Computed values

r2SCAN+rVV10//rev-vdW-DF2 run on the reaction SiH3Cl* → SiH3* + Cl* on Si-terminated C54-TiSi2(111) precovered with 8.8 Si per nm², 1.36 nm² cell (remark: not checked against measurements) finished: reaction energy (each species adsorbed separately) = -0.60 eV
ωB97M-V//PBE0-D3(BJ) run on gas-phase reaction Al(CH3CH(CH2)CH3)2(CH3O) → Al(CH3CH(CH2)CH3)(CH3O) + CH3CH(CH2)CH3 (remark: not checked against measurements) finished: reaction enthalpy at 298 K = 338.0 kJ/mol
r2SCAN-D4//ωB97X-D3(BJ) run on gas-phase dissociative ionization e⁻ + SiMe2I2 → SiMe2I⁺ + I + 2 e⁻ (remark: not checked against measurements) finished: thermochemical threshold energy at 0 K = 9.89 eV
DD-r2SCAN + one-dimensional multiphonon theory with HSE06 coupling run on monoclinic hafnium oxide, As_{Hf} defect, N↑ − N↓ equivalent to 0 μB at q = +1 and 1 μB at q = 0 (remark: one charge is never the lowest (negative U); the host also self-traps holes; such values missed their lab check badly, and real capture can be far faster) finished: direct multiphonon capture cross-section at 300 K (hole capture at charge 0) = 1.9e-19 cm²
r2SCAN+rVV10//rev-vdW-DF2 run on Mo(NH₃)(CO)* → Mo(NH₂)(CO)* + H* on the Mo/N-terminated β-Mo₂N(001) surface (remark: the same calculation in rev-vdW-DF2 missed its lab check) finished: activation barrier from the adsorbed reactant = 1.08 eV
PW6B95-D3(BJ)//ωB97X-D3(BJ) (ωB97X-V for some structures) run on gas-phase reaction MoOCl4 + SiH(OSiH3)3 → MoO(Si(OSiH3)3)Cl3 + HCl, second reactant: a molecular model of a hydride; surface modeled: silica (remark: not checked against measurements) finished: activation enthalpy at 298 K (from separated reactants, singlet path) = 94.5 kJ/mol
r2SCAN+rVV10 run on hydroxylated α-Al₂O₃(0001) surface with 15.3 bridging OH groups per nm², band of the bend of OH bonded to two Al (the 2nd highest in wavenumber of 4 such; 2 modes per cell) at the reacting site before the step O-H* + O-MoF5* → (O)2MoF4* + HF (earlier: MoF6 binds at O-H and loses F as HF), cell covering 1.4 square nanometres (remark: not checked against measurements) finished: infrared intensity (per cell, field normal to the surface) = 27 km/mol
r2SCAN-D4//ωB97X-D3(BJ) run on gas-phase silylation Rh(hfac)(CO)2 + SiH4 → Rh(SiH3)(CO)2 + Hhfac, Hhfac: hexafluoroacetylacetone (enol), hfac: hexafluoroacetylacetonate (remark: not checked against measurements) finished: reaction enthalpy at 298 K = 123.5 kJ/mol
rev-vdW-DF2 run on adsorbed NH₂NH on Rh(111) with preadsorbed CH₂CHCH₂ at 2.0 per nm², 1.01 nm² of surface per periodic cell (remark: this method missed its lab check on clean surfaces) finished: formation energy (against NH3(g) and H2(g)) = 0.75 eV, change in adsorption energy from the clean surface (positive if weaker) = 0.30 eV
CCSD(T)//ωB97X-D3(BJ) run on gaseous CoO2, name: cobalt dioxide (remark: not checked against measurements; a ground state's spin is unsure) finished: vertical ionization energy = 10.60 eV, vertical electron affinity = 3.30 eV, adiabatic electron affinity = 3.44 eV
rev-vdW-DF2//r2SCAN+rVV10 run on Cu(111) with an adatom, reaction Cu* + CH3COOH(g) → Cu(CH3COO)* + 0.5 H2(g) at the added Cu atom (originally bonded to 3 Cu), 1.37 nm² cell (remark: not checked against measurements) finished: reaction energy of the ligand's uptake = -0.88 eV
LDA run on BaTiO₃ perovskite (1 Ba_Ti + 1 O vacancy per 8 f.u.), stress-free monoclinic cell (Cm), most stable ordering examined, a ≤ b ≤ c in pseudocubic notation, constant-strain values for one domain at 0 K (remark: the same calculation in r2SCAN+rVV10 missed its lab check; the cell is polar, so this may be a frozen ferroelectric's response; its symmetry isn't settled) finished: mean static permittivity = 57.3, static permittivity along a = 76.6, static permittivity along b = 76.6, static permittivity along c = 18.5
PBEsol with a finer k-mesh on r2SCAN+rVV10 geometries run on zero-bias MIM junction of FE HfO₂(001) (Pca2_1) with Rh(111) on both sides, film: 8 cation layers, single domain, electrodes: FCC Rh strained to film, interfaces: abrupt, polarization reference: cubic fluorite (remark: the same calculation in r2SCAN+rVV10 missed its lab check; the electrode is strained by up to 5.8%; includes any change in the interface's bonding) finished: change in the electron barrier on polarization switching (pointing away from the electrode minus toward it) = -0.38 eV
PBEsol + Boltzmann transport with a constant relaxation time run on Pd₅Ca in P6/mmm, hexagonal, relaxed using the r2SCAN functional (remark: the same calculation in r2SCAN missed its lab check on Hall coefficients for a constant mean free path; the mean Hall coefficient's sign depends on the scattering that is assumed) finished: ordinary weak-field Hall coefficient at 295 K (negative if electron-like) (field along a) = -0.686 ×10⁻¹⁰ m³/C, ordinary weak-field Hall coefficient at 295 K (negative if electron-like) (field along c) = 0.098 ×10⁻¹⁰ m³/C, ordinary weak-field Hall coefficient at 295 K (negative if electron-like) (averaged over directions) = -0.425 ×10⁻¹⁰ m³/C
transition-state theory on r2SCAN+rVV10 run on bare (0001) face of ruthenium, MoO2Cl2 adsorbed on a full inhibitor layer of ethanol (bound by EtOH → C2H5O* + ½ H2; 5.7 per nm²), surface cell area 1.57 nm², p = 10 Pa (remark: not checked against measurements; the adsorbed precursor is ionized, so this holds only at about one per cell; with estimated vibrations) finished: log10 of the equilibrium fractional coverage by the intact molecule, ignoring reactions (400 °C) = -8.0
optB88-vdW//rev-vdW-DF2 run on reaction NH2* + NH* → NH3* + N* on N/Ti-terminated TiN(100) (remark: not checked against measurements) finished: reaction energy (each species adsorbed separately) = 0.91 eV
PBEsol (partly with r2SCAN force constants) + T-matrix and Boltzmann transport run on bixbyite In2O3 in Ia-3, interstitial Li, charge +1, no free-carrier scattering (remark: the same calculation in r2SCAN missed its lab check on dopants that give free carriers; the defect's scattering is probably a little low) finished: lattice thermal conductivity at 300 K (1e17 defects/cm³) = 12.8 W/(m K), lattice thermal conductivity at 300 K (1e18 defects/cm³) = 12.8 W/(m K), lattice thermal conductivity at 300 K (1e19 defects/cm³) = 12.7 W/(m K), lattice thermal conductivity at 300 K (1e20 defects/cm³) = 12.0 W/(m K), lattice thermal conductivity at 300 K (1e21 defects/cm³) = 9.25 W/(m K)
r2SCAN+rVV10 run on w-Al₀.₆₇Sc₀.₃₃N with 18.8% Hf and 6.25% compensating vacancies on the cation sublattice, no applied stress, one SQS realization with cell contents Al₂₀Sc₁₆Hf₉N₄₈, uniformly poled (one domain) (remark: not checked against measurements) finished: elastic constant C11 = 259 GPa, elastic constant C12 = 167 GPa, elastic constant C13 = 136 GPa, elastic constant C33 = 128 GPa, elastic constant C44 = 119 GPa
B2GP-PLYP-D3(BJ)//ωB97X-D3(BJ) run on gas-phase ion-pair formation e⁻ + HfI(NMe2) → HfI⁺ + NMe2⁻ + e⁻ (remark: not checked against measurements) finished: thermochemical threshold energy at 0 K = 10.60 eV
rev-vdW-DF2 run on bare Ag(111), ordered monolayer of the thiol C11H24S (R-SH → RS* + ½ H2, R = undecyl) (remark: this kind of calculation missed its lab check; without the metal adatoms that real thiolates bind) finished: packing density with the lowest energy per molecule (out of 3.97, 4.63 and 5.56) = 4.63 molecules/nm²
harmonic transition-state theory on RPBE//rev-vdW-DF2 run on carbon-depositing step CCHCHC(C)CHC* → CCHCHCCHC* + C* on the (111) face of iridium (remark: the saddle is mainly another motion than the bond's breaking) finished: log10 of the forward rate constant in s⁻¹ (200 °C) = -3.8, log10 of the forward rate constant in s⁻¹ (300 °C) = -0.9, log10 of the forward rate constant in s⁻¹ (400 °C) = 1.2, log10 of the backward rate constant in s⁻¹ (300 °C, per site at unit coverages) = -1.1
a mean-field microkinetic model on optB88-vdW//rev-vdW-DF2 (worse than guessing on published processes) run on ABC-type thermal RhAl ALD on Al/Rh-terminated RhAl(110) (A: Rh(acac)3, B: AlI₃, C: H₂), doses: 10 Pa for 2 s then 100 Pa for 10 s then 100 Pa for 10 s, with 5 s purges, acac: acetylacetonate (remark: this model missed its lab check; the model has no sink for the precursor's carbon, so any that stays limits growth; no growth of RhAl, with solid Al2O3 favoured; that may be false, as this functional puts deposition too far uphill) finished: net Al growth per cycle (400 °C) = 0.0064 atoms/nm², net Rh growth per cycle (400 °C) = 0.0064 atoms/nm²
r2SCAN+rVV10 run on Si(100)-(2×1) with two H atoms per dimer, one at each end, surface Si atom (bonded to 3 Si, and to O of the adsorbate; level with the adsorbate-free surface's top heavy atom) beside reacted acetone (turned into C3H7O (with H from the slab, on Si)), 0.85 nm⁻² coverage (remark: other products may be lower) finished: shortest bond length Si-Si = 2.37 Å, longest bond length Si-Si = 2.40 Å, bond length Si-O (to the adsorbate) = 1.65 Å
LAK on r2SCAN geometries run on amorphous InGaZnO4 of low density (5.53 g/cm³), O atom (bonded to 1 In, 2 Ga and 1 Zn; 3.51 Å from the defect) at an O vacancy (charge 0; the missing O was bonded to 2 In and 1 Ga; nearest metals In at 1.5 Å, Ga at 1.7 Å, In at 2.5 Å, Zn at 3.2 Å and In at 3.5 Å) (remark: such values missed their lab check; a learned potential made the glass) finished: quadrupole coupling C_Q of ¹⁷O = -3.34 MHz
transition-state theory on r2SCAN+rVV10 run on bare (110) face of tungsten, HfCl4 adsorbed on a full inhibitor layer of butyl(dimethylamino)dimethylsilane (bound by SiMe2(nBu)(NMe2) → SiC8H20N* + ½ H2; 2.0 per nm²), less one molecule per cell,, cell footprint 1.48 nm² (remark: not checked against measurements; it binds more strongly between the inhibitors; with estimated vibrations) finished: Arrhenius activation energy of molecular desorption (250 °C) = 0.48 eV, log10 of the prefactor of molecular desorption in s⁻¹ (250 °C) = 16.5, log10 of the rate constant of molecular desorption in s⁻¹ (150 °C) = 10.8, log10 of the rate constant of molecular desorption in s⁻¹ (250 °C) = 11.9, log10 of the rate constant of molecular desorption in s⁻¹ (350 °C) = 12.6
rev-vdW-DF2//r2SCAN+rVV10 run on amorphous SiO₂ surface bearing 4.1 OH groups per nm², (cyclopentadienyl)tris(dimethylamido)hafnium adsorbed on a full inhibitor layer of trimethoxy(propyl)silane (bound by Si(nPr)(OMe)3 + H* → SiC5H13O2* + CH4O; 2.8 per nm²), less one molecule per cell,, cell footprint 1.45 nm² (remark: not checked against measurements; one patch of a glass that a learned potential made; the adsorbed precursor has a lower state, perhaps behind a barrier; the slab has a lower form) finished: molecular adsorption energy (negative if bound) = -0.85 eV
scalar-relativistic r2SCAN run on pair of neutral Be and Te atoms in vacuum, pair energy minus the sum of the isolated-atom energies, lowest state found (remark: not checked against measurements) finished: interaction energy (1.5 Å apart) = 3.661 eV, interaction energy (1.6 Å apart) = 1.123 eV, interaction energy (1.8 Å apart) = -1.592 eV, interaction energy (2 Å apart) = -2.433 eV
ωB97M-V//ωB97X-D3(BJ) run on the gas-phase dissociative electron attachment e⁻ + SiH2=NH → SiH2⁻ + NH, parent molecule: silanimine (remark: not checked against measurements) finished: thermochemical threshold energy at 0 K = 3.59 eV
r2SCAN run on amorphous In-Ga-Zn-O (In:Ga:Zn = 3:2:1), Ga atom (bonded to 4 O; 2.61 Å from the defect) at an O vacancy (charge 0; the missing O was bonded to 2 In and 1 Ga; nearest metals In at 1.8 Å, In at 2.3 Å, Ga at 2.6 Å, Ga at 3.0 Å and Ga at 3.3 Å) (remark: not checked against measurements; a learned potential made the glass; it may ionize in a larger cell; with the core hole its sign may differ) finished: initial-state Ga 1s binding-energy shift (relative to its element's mean in the defect-free film) = 0.28 eV, initial-state Ga 1s binding-energy shift (relative to the same atom without the defect) = 0.38 eV
DLPNO-CCSD(T)/CBS//B3LYP-D4 plus ωB97M-V/SMD solvation run on conversion of Br₂ and Si(OH)₃(SiH₃) to SiBr(OH)₃ and SiH₃Br in an aqueous medium, pure water as a continuum only, non-dissociated solutes at 1 mol/L (remark: checked against only a few measurements) finished: Gibbs energy of reaction at 25 °C = -296.6 kJ/mol
RPBE + defect scattering theory run on Al₃Zr (zirconium trialuminide) in I4/mmm, tetragonal, Ni_{Al} defect, Al 4d site, D0_23 structure (remark: not checked against measurements) finished: residual resistivity in the dilute limit (averaged over directions) = 18.0 μΩ cm per at.%
r2SCAN+rVV10 run on wurtzite AlN with 25% Sc on the cation sublattice, no applied stress, one SQS realization with cell contents Al₃₆Sc₁₂N₄₈, uniformly poled (one domain) finished: elastic constant C11 = 333 GPa, elastic constant C12 = 150 GPa, elastic constant C13 = 130 GPa, elastic constant C33 = 248 GPa, elastic constant C44 = 107 GPa